{"compound": "Nb5W2", "space_group": "No. 166", "method": "OFR2", "mean density of states in a window of roughly ±0.2 eV centred on E_F [states/eV per atom]": 1.031}